Calculations on the reaction O-[C3H9Si]* + MoO2Cl2 → O-MoOCl2(O[C3H9Si])* at a full inhibitor layer of (dimethylamino)trimethylsilane (bound by SiMe3(NMe2) + H* → SiC3H9* + C2H7N; 2.5 per nm²), less one molecule per cell, on hydroxylated SiO$_{2}$(101) in the α-cristobalite phase with 4.9 single (Q³) silanol sites per nm² (1.63 nm² cell) with r2SCAN+rVV10 yield an atoms-in-molecules (AIM) charge of the reacting Si atom at the transition state of 2.99 e and an atoms-in-molecules (AIM) charge of the reacting Mo atom at the transition state of 2.58 e.